Relaxed structures from a DFT study of La on Zr's site next to interstitial H in HfZrO4 (Pc); polar orthorhombic phase, Hf and Zr in alternate (001) planes

They can include metastable forms, forms that only their symmetry keeps from distorting, and reference structures, such as a clean host or a free molecule. Many lattices were held, and may come from another functional. Learned potentials proposed many of the starting structures, and made any amorphous part.

A supercell with the defect (1 H, 24 Hf, 1 La, 96 O and 23 Zr atoms, charge +1, net moment 1 μB), relaxed in HSE06:
145
Lattice="-5.2731 -10.1022 5.0861 -5.25 5.0511 -10.1482 5.2808 -5.0511 -10.1641" pbc="T T T"
Zr -0.121 -1.182 -17.763
O -1.397 -4.852 -16.499
O -1.37 0.2 -16.489
O -0.689 -2.188 -15.932
Hf -2.428 -6.234 -15.24
Hf 0.198 -3.885 -15.238
Hf -2.413 -1.173 -15.236
O -3.81 -5.24 -13.982
O -1.185 -4.876 -13.993
O -3.819 -0.173 -13.987
O -1.192 0.182 -13.975
O -4.55 -7.931 -13.409
O -1.924 -7.222 -13.424
O -4.542 -2.872 -13.425
O 0.707 -2.901 -13.415
O -1.928 -2.161 -13.422
Zr -2.769 -8.921 -12.682
Zr -5.397 -6.243 -12.686
Zr -0.137 -6.246 -12.699
Zr -2.774 -3.87 -12.731
Zr 2.497 -3.869 -12.69
Zr -0.159 -1.216 -12.703
Zr -2.778 1.209 -12.715
O -4.005 -5.217 -11.454
O -1.385 -4.844 -11.466
O -4.035 -0.17 -11.454
O -4.021 -10.28 -11.398
O -1.392 -9.927 -11.416
O 1.246 -5.253 -11.419
O 3.874 -4.857 -11.411
O -1.385 0.21 -11.435
O -3.344 -7.904 -10.861
O -0.741 -7.253 -10.872
O -5.972 -7.244 -10.862
O -3.325 -2.866 -10.855
O 1.932 -2.866 -10.871
O -5.997 -2.204 -10.906
O -0.729 -2.202 -10.888
O -3.349 2.198 -10.897
Hf -2.453 -6.178 -10.27
Hf -2.495 -1.118 -10.294
Hf -2.442 -11.288 -10.164
Hf 0.188 -8.93 -10.182
Hf 2.839 -6.231 -10.154
Hf -5.09 -3.871 -10.155
Hf 0.213 -3.888 -10.184
Hf -5.072 -8.917 -10.133
Hf -5.081 1.185 -10.147
O -1.081 -5.024 -8.981
O -3.859 -10.344 -8.887
O -1.24 -9.879 -8.885
O -3.878 -5.367 -8.946
O 1.498 -5.209 -8.889
O 4.098 -4.874 -8.89
O -6.47 -4.843 -8.877
O -3.839 -0.131 -8.948
O -6.483 0.202 -8.893
O -1.192 0.189 -8.861
O 0.656 -7.93 -8.364
O -7.172 -7.224 -8.355
O -4.646 -2.788 -8.442
O -1.873 -1.71 -8.398
O -1.932 -12.267 -8.341
O -4.548 -7.977 -8.286
O -2.025 -7.191 -8.253
O 3.329 -7.219 -8.332
O 0.64 -2.897 -8.348
O -7.243 -2.142 -8.335
O -4.559 2.184 -8.337
H -2.752 -6.625 -7.935
Zr -0.15 -11.286 -7.616
Zr -2.829 -9.081 -7.582
Zr 2.472 -8.918 -7.625
Zr -5.422 -6.221 -7.606
Zr -0.035 -6.227 -7.573
Zr -8.041 -3.856 -7.584
Zr 2.516 -3.871 -7.615
La -2.652 -3.725 -7.589
Zr -5.454 -1.164 -7.62
Zr -2.796 1.164 -7.597
Zr -0.01 -1.155 -7.549
O 1.227 -10.286 -6.353
O -4.032 -10.32 -6.324
O -1.41 -9.959 -6.327
O -4.033 -5.286 -6.292
O -9.295 -5.232 -6.307
O 1.298 -5.228 -6.34
O -1.265 -4.989 -6.266
O -6.667 -4.886 -6.325
O -4.029 -0.195 -6.349
O -1.353 0.203 -6.312
O -0.789 -2.27 -5.886
O -0.708 -12.303 -5.786
O -3.338 -7.942 -5.791
O 1.912 -7.896 -5.818
O -5.986 -7.257 -5.78
O -0.715 -7.311 -5.804
O -8.616 -2.863 -5.771
O 1.884 -2.811 -5.836
O -6.001 -2.211 -5.81
O -3.346 2.181 -5.788
O -3.409 -2.816 -5.544
Hf 0.192 -13.983 -5.069
Hf -2.427 -11.305 -5.054
Hf -5.042 -8.894 -5.087
Hf 0.19 -8.942 -5.075
Hf -7.715 -6.239 -5.056
Hf -2.432 -6.243 -5.052
Hf 0.198 -3.892 -5.073
Hf -5.087 -3.888 -5.037
Hf -2.431 -1.146 -5.03
O -3.807 -10.289 -3.792
O -1.187 -9.929 -3.806
O -3.833 -5.257 -3.788
O -9.086 -5.239 -3.788
O -6.473 -4.892 -3.793
O -1.21 -4.858 -3.794
O -3.837 -0.185 -3.808
O -1.193 0.191 -3.792
O -1.937 -12.278 -3.262
O -4.567 -7.951 -3.269
O -7.187 -7.265 -3.262
O -1.929 -7.235 -3.277
O 0.706 -2.853 -3.3
O -4.614 -2.925 -3.167
O -1.921 -2.151 -3.23
Zr -2.763 -8.907 -2.515
Zr -5.417 -6.242 -2.524
Zr -0.172 -6.235 -2.546
Zr -2.792 -3.86 -2.534
Zr -0.144 -1.172 -2.511
O -1.397 -9.924 -1.254
O -4.039 -5.239 -1.255
O -1.408 -4.859 -1.257
O -4.002 -10.256 -1.21
O -3.365 -7.89 -0.723
O -5.984 -7.227 -0.688
O -3.353 -2.865 -0.687
O -0.714 -2.176 -0.698
Hf -2.443 -11.264 0.021
Hf -5.086 -8.9 0.035
Hf -2.469 -6.21 0
O -3.835 -10.275 1.287
O -3.876 -5.228 1.257
O -4.585 -7.925 1.834
